Calculated properties

With r2SCAN, we obtain for YNi₂Ge₂(101) surface (I4/mmm, No. 139) (top layer Ni, then Ge) an electron work function of 4.8 eV.
Calculations on an Y(Ti)-Nb(Ti) pair in anatase titanium(IV) oxide (I4₁/amd, No. 141) with HSE06 yield a total magnetic moment in charge state +1 of 1 μ_B and a total magnetic moment in charge state 0 of 0 μ_B.
With r2SCAN with HSE06 band edges, we obtain for the point defect K(Ba) in dibarium titanate (Ba₂TiO₄) (P2₁/c, No. 14) (on the 4e position, fractional coordinates 0.31, 0.16, 0.07) a trap level Et − Ev (−/0) of 1.10 eV and a trap depth Ec − Et (−/0) of 4.64 eV.
Calculations on Mg₅Zn(100) surface (P4/mmm, No. 123) (top layer Mg₂Zn, then 3 Mg) with r2SCAN yield an electron work function of 3.7 eV.
Calculations on Sr₂RhF₇(102) surface (P2₁/c, No. 14) (top layer 4 F, then F, from the bulk band edges) with r2SCAN yield a CBM depth below vacuum of 4.3 eV.
With r2SCAN with HSE06 band edges, we obtain for the point defect Cl(O) in perovskite lanthanum lutetium oxide (4c site (0.45, 0.25, 0.62)) a trap level Et − Ev (−/+) of 5.64 eV and a trap depth Ec − Et (−/+) of 0.73 eV.
Calculations on TiRh₄In₃(114) surface (I4/mmm, No. 139) (top layer TiRh₄In₃, then TiRh₄In₃) with r2SCAN yield a surface formation energy of 1.4 J/m².
Calculations on In₂Nb₃F₉(110) surface (C2/m, No. 12) (top layer InF, then F, from the bulk band edges) with HSE06 yield a CBM depth below vacuum of 2.6 eV.